Calculated properties

tetragonal Au3 Cu2 Fe3 (P4/mmm, no. 123) by r²SCAN -> bulk modulus 160 GPa
K2SrTe (I4/mmm) by r²SCAN+rVV10 -> bulk modulus 7 GPa
monoclinic As4 Cd3 Ga4 Hg1 S4 (Pm, no. 6) by r²SCAN+rVV10 -> bulk modulus 67 GPa
monoclinic Cd7 In3 K1 Rb2 Sb13 Tl1 (Cm, no. 8) by r²SCAN+rVV10 -> bulk modulus 39 GPa